With r²SCAN, we obtain for an O atom (bonded to 3 In and 1 Zn at 2.04 to 2.30 Å) in a-InGaZnO4 at a low density of 5.24 g/cm³ (sample 2, generated by quenching, no defect introduced) (remark: such values missed their lab check; a learned potential made the glass) a ¹⁷O quadrupole coupling constant (C_Q) of 3.75 MHz and an asymmetry parameter of the nuclear quadrupole interaction of 0.52.